Computed values

| Formula | Space group | Functional | Result |
|---|---|---|---|
| ZnRh<sub>5</sub>Sc<sub>2</sub>B<sub>2</sub> | P4/mbm | r²SCAN | volume-normalised absorption cross-section of a small spherical particle in water over 400–700 nm 14 μm²/μm³; volume-normalised absorption cross-section of a small spherical particle in water over 700–1350 nm 5.3 μm²/μm³ |
| GaAcIO<sub>6</sub> | P312 | r²SCAN | m(I) 0.11 Bohr magnetons; m(O) 0.12 Bohr magnetons |
| AuCuPtMg | Pmmm | r²SCAN | heat of formation -0.49 eV per atom |
| Y<sub>2</sub>LiTe<sub>3</sub> | Immm | r²SCAN+rVV10 | free-carrier plasma energy without interband screening 3.46 eV; lowest bare plasma energy over all polarisations 2.80 eV; energy of the lowest-lying plasmon 1.40 eV; width Δ(ħω) of the transparency band above the plasmon 0.63 eV; opaque-surface solar absorptance α<sub>sol</sub> 67 %; fraction of daylight transmitted by a 10-nm-thick film 76 % |
| InAgCa | Imm2 | r²SCAN | volume per atom 24.9 A^3/atom |
| UNaSiO<sub>5</sub> | C2/c | r²SCAN+U | calculated bandgap 2.63 eV |
| Rh<sub>2</sub>MgSr<sub>3</sub>O<sub>9</sub> | P-3m1 | r²SCAN | Sr 4d projected DOS at the Fermi level (states/eV per Sr atom) 0.034; Rh 4d projected DOS at the Fermi level (states/eV per Rh atom) 0.70; O 2p projected DOS at the Fermi level (states/eV per O atom) 0.18 |
| Fe<sub>4</sub>OF<sub>6</sub> | P-1 | r²SCAN+U | volume per atom 11.5 A^3/atom |